1. MnCo4Ga3 (space group R-3m), neutral manganese-site vacancy (VMn), 32-atom cell, from the pure elements: r2SCAN energy of formation 2.73 eV
2. Cu2CdGeSSe3 (space group Cm), (010) surface plane, 16.0 Å film: BEEF-vdW (remark: doubtful: it includes the strain energy of another functional's geometry) surface energy 0.45 J/m^2